| Crystal | Case | Method | Remark | +1/0 trap level above the silicon valence band edge [eV] |
|---|---|---|---|---|
| a Si dangling bond (backed by three O) near the interface of SiO2 on Si(001) (model 3) | 3.6 Å into the amorphous SiO2 from interface 2 | HISS | one site in one model; the same calculation in HSE06 missed its lab check | 0.28 |